Computed values

Compound	System	Method	Remark	¹¹⁵In NQCC (C_Q) [MHz]	Asymmetry parameter η of the electric field gradient tensor
amorphous InGaZnO4 (a-InGaZnO4)	In atom (bonded to 5 O; 2.33 Å from the defect) at an O vacancy (charge +2; the missing O was bonded to 2 In, 1 Ga and 1 Zn; nearest metals In at 2.3 Å, In at 2.3 Å, Zn at 2.5 Å, Ga at 2.9 Å and Ga at 3.2 Å)	DFT-r2SCAN	such values missed their lab check, which had only other elements; a learned potential made the glass	92	0.83